DFT results

monoclinic ordered Ge$_{1.5}$Si$_{1.5}$N$_4$ (#5); r²SCAN; unit-cell parameter a: 9.355 angstrom; b-axis lattice constant: 6.632 angstrom; unit cell dimension c: 6.572 angstrom